With r2SCAN+rVV10, we obtain for N,N'-di-tert-butylacetamidine adsorbed on α-cristobalite SiO2(101) with 4.9 single silanols per nm² (0.61 intact molecules per nm²) a sum of the net atomic Bader charges over the adsorbate of 0.17 e and a vacuum energy level shift on adsorption of -1.03 eV.